CaSO4 (space group I41/a); DFT (r2SCAN); enthalpy of formation: -2.34 eV per atom [expt.: CaSO4 (Cmcm): formation enthalpy = -1432.7 kJ/mol (298 K)]
LiPN2 (space group Pna21); AFQMC on cohesion (with the RPA's size correction); AFQMC cohesive energy: 4.66 eV per atom; correlation share of E_coh: 45 %
Os2ScSb (space group Fm-3m); DFT (r2SCAN); cell volume per atom: 16.2 Å3/atom
cubic Th3P4-type Ti3N4; DFT (r2SCAN); calculated VBM–CBM gap: 0.52 eV [expt.: Ti3N4 (phase not stated): optical gap = 0.93 eV]
AlBN2 (space group I-42d), (102) surface; DFT (r2SCAN); ionization potential (IP): 5.72 eV
ZrMg3O5 (space group Cmcm); DFT (r2SCAN); total magnetic moment per atom: 0.00 μB per atom
NiMo8Zr18Si (space group P-6m2); DFT (r2SCAN); total magnetic moment per atom: 0.00 μB per atom
AuGeP (space group Cc); r²SCAN+rVV10; modulus of elasticity in shear: 49 GPa; elastic modulus (E): 126 GPa
Mo3LaN5 (space group Pma2); DFT (r2SCAN); mass density: 7.47 g/cm^3; decomposition energy (negative if stable): -62 meV atom⁻¹; E_coh: 5.93 eV per atom; density of states at the Fermi energy: 0.15 per eV per atom
TbMnAsTe (space group Pmmn); r²SCAN+rVV10; modulus of elasticity in shear: 36 GPa; elastic modulus (E): 90 GPa
Mo3Cr (space group Pm-3n); DFT (r2SCAN); enthalpy of formation: 0.17 eV per atom
Al4Si3 (space group Pmma); DFT (r2SCAN); mass density: 2.55 g/cm^3; decomposition energy (negative if stable): 67 meV atom⁻¹; E_coh: 3.99 eV per atom; density of states at the Fermi energy: 0.25 per eV per atom